DFT results

According to r2SCAN+U, monoclinic Mn1 O6 Pd1 Y2 (space group P2₁/c, #14) has an energy separation between the spin-up and spin-down valence band maxima of 1.17 eV and an energy of the other spin channel's band edge above the conduction band minimum of 0.29 eV.
According to r²SCAN, monoclinic Ce1 Cu1 S2 (space group P2₁/c, #14) has an energy separation between the spin-up and spin-down valence band maxima of 0.79 eV and an energy of the other spin channel's band edge above the conduction band minimum of 0.23 eV.
At the r2SCAN+rVV10 level, monoclinic Cs3 La1 Pu2 S6 (space group C2/m, #12) shows an energy separation between the spin-up and spin-down valence band maxima of 1.69 eV and an energy of the other spin channel's band edge above the conduction band minimum of 0.52 eV.
According to r2SCAN+rVV10, C24H34CoN2O10 (space group P-1) has an energy separation between the spin-up and spin-down valence band maxima of 0.29 eV and an energy of the other spin channel's band edge above the conduction band minimum of 0.74 eV.
According to r2SCAN+rVV10, rhombohedral Ac3 K4 Np1 Te8 (space group R3̄m, #166) has an energy separation between the spin-up and spin-down valence band maxima of 0.62 eV and an energy of the other spin channel's band edge above the conduction band minimum of 0.14 eV.
According to r2SCAN+U, monoclinic Ba1 Fe4 In1 O7 (space group P2₁, #4) has an energy separation between the spin-up and spin-down valence band maxima of 0.02 eV and an energy of the other spin channel's band edge above the conduction band minimum of 0.16 eV.
At the r2SCAN+U+rVV10 level, rhombohedral Cu3 F12 Np1 Tl2 (space group R3̄m, #166) shows an energy separation between the spin-up and spin-down valence band maxima of 1.66 eV and an energy of the other spin channel's band edge above the conduction band minimum of 0.39 eV.
According to r2SCAN+U, monoclinic Cl4 K1 U1 (space group C2/c, #15) has an energy separation between the spin-up and spin-down valence band maxima of 2.27 eV and an energy of the other spin channel's band edge above the conduction band minimum of 1.12 eV.
At the r2SCAN+rVV10 level, Ba2CeNpS6 (space group P21/c) shows an energy separation between the spin-up and spin-down valence band maxima of 0.62 eV and an energy of the other spin channel's band edge above the conduction band minimum of 0.03 eV.
According to r2SCAN+U, RbTlPuCl6 (space group Cc) has an energy separation between the spin-up and spin-down valence band maxima of 0.31 eV and an energy of the other spin channel's band edge above the conduction band minimum of 1.08 eV.
At the r2SCAN+rVV10 level, monoclinic Cl6 Li1 U1 (space group C2, #5) shows an energy separation between the spin-up and spin-down valence band maxima of 0.90 eV and an energy of the other spin channel's band edge above the conduction band minimum of 0.29 eV.
At the r²SCAN level, Ba7Ta3O15 (space group P1) shows an energy separation between the spin-up and spin-down valence band maxima of 0.01 eV and an energy of the other spin channel's band edge above the conduction band minimum of 3.59 eV.
At the r2SCAN+U level, rhombohedral Mn5 Ni1 O24 P6 (space group R3, #146) shows an energy separation between the spin-up and spin-down valence band maxima of 0.36 eV and an energy of the other spin channel's band edge above the conduction band minimum of 1.01 eV.
At the r2SCAN+U level, Fr2MnF6 (space group Fm-3m) shows an energy separation between the spin-up and spin-down valence band maxima of 0.50 eV and an energy of the other spin channel's band edge above the conduction band minimum of 0.67 eV.
According to r²SCAN, BaCuB2O5 (space group C2) has an energy separation between the spin-up and spin-down valence band maxima of 0.29 eV and an energy of the other spin channel's band edge above the conduction band minimum of 2.35 eV.
At the r2SCAN+U level, monoclinic Na4 Ni1 O6 Rh1 (space group C2, #5) shows an energy separation between the spin-up and spin-down valence band maxima of 0.22 eV and an energy of the other spin channel's band edge above the conduction band minimum of 2.11 eV.
According to r2SCAN+U, triclinic Ca₂Cr(PO₄)₂·2H₂O (space group P1̄, #2) has an energy separation between the spin-up and spin-down valence band maxima of 2.55 eV and an energy of the other spin channel's band edge above the conduction band minimum of 0.85 eV.
At the r2SCAN+U+rVV10 level, monoclinic Cl6 Cr1 Cs1 Rb2 (space group P2₁/c, #14) shows an energy separation between the spin-up and spin-down valence band maxima of 0.05 eV and an energy of the other spin channel's band edge above the conduction band minimum of 1.33 eV.
According to r²SCAN, monoclinic Ba1 O8 P2 Y1 (space group C2/m, #12) has an energy separation between the spin-up and spin-down valence band maxima of 0.05 eV and an energy of the other spin channel's band edge above the conduction band minimum of 4.80 eV.
According to r²SCAN, CaBi2InO6 (space group R3) has an energy separation between the spin-up and spin-down valence band maxima of 0.45 eV and an energy of the other spin channel's band edge above the conduction band minimum of 3.09 eV.
According to r2SCAN+rVV10, rhombohedral Ac3 Rb3 Te8 U1 (space group R3̄m, #166) has an energy separation between the spin-up and spin-down valence band maxima of 0.52 eV and an energy of the other spin channel's band edge above the conduction band minimum of 1.01 eV.
According to r2SCAN+U+rVV10, trigonal Ca1 Cl6 Cr1 Cs1 (space group P312, #149) has an energy separation between the spin-up and spin-down valence band maxima of 0.29 eV and an energy of the other spin channel's band edge above the conduction band minimum of 1.34 eV.
According to r2SCAN+U, Tl2InVF6 (space group P-1) has an energy separation between the spin-up and spin-down valence band maxima of 0.56 eV and an energy of the other spin channel's band edge above the conduction band minimum of 0.59 eV.
According to r2SCAN+U, monoclinic F6 K3 Np1 (space group P2₁/c, #14) has an energy separation between the spin-up and spin-down valence band maxima of 5.01 eV and an energy of the other spin channel's band edge above the conduction band minimum of 0.13 eV.
According to r2SCAN+rVV10, triclinic C₂₄H₂₄FeN₆O₂Se₂ (space group P1̄, #2) has an energy separation between the spin-up and spin-down valence band maxima of 1.56 eV and an energy of the other spin channel's band edge above the conduction band minimum of 0.07 eV.
According to r2SCAN+U, triclinic Fe1 O24 P6 Sn2 Ti3 (space group P1, #1) has an energy separation between the spin-up and spin-down valence band maxima of 1.53 eV and an energy of the other spin channel's band edge above the conduction band minimum of 0.02 eV.
At the r²SCAN level, monoclinic Ag1 F6 Pd2 (space group C2/m, #12) shows an energy separation between the spin-up and spin-down valence band maxima of 0.05 eV and an energy of the other spin channel's band edge above the conduction band minimum of 1.25 eV.
At the r2SCAN+U level, monoclinic Mg1 Mn1 O6 Y2 (space group P2₁/c, #14) shows an energy separation between the spin-up and spin-down valence band maxima of 0.02 eV and an energy of the other spin channel's band edge above the conduction band minimum of 0.68 eV.
At the r2SCAN+U level, trigonal Cl6 Na1 Pu1 Rb1 (space group P3̄1c, #163) shows an energy separation between the spin-up and spin-down valence band maxima of 0.44 eV and an energy of the other spin channel's band edge above the conduction band minimum of 1.06 eV.
According to r²SCAN, Eu3BiO7 (space group P-1) has an energy separation between the spin-up and spin-down valence band maxima of 1.14 eV and an energy of the other spin channel's band edge above the conduction band minimum of 0.99 eV.
According to r2SCAN+U, cubic Cr1 F6 Rb2 (space group Fm3̄m, #225) has an energy separation between the spin-up and spin-down valence band maxima of 1.60 eV and an energy of the other spin channel's band edge above the conduction band minimum of 1.47 eV.
At the r²SCAN level, monoclinic O12 P4 Sb1 (space group P2₁, #4) shows an energy separation between the spin-up and spin-down valence band maxima of 1.31 eV and an energy of the other spin channel's band edge above the conduction band minimum of 4.19 eV.